Simulation summary

formula, space group, theory, mixing enthalpy with respect to R3c LuAlO3 and R3c InAlO3 [meV atom⁻¹]
LuInAl2O6, R3, SevenNet-l3i5 (machine-learned potential), 5.965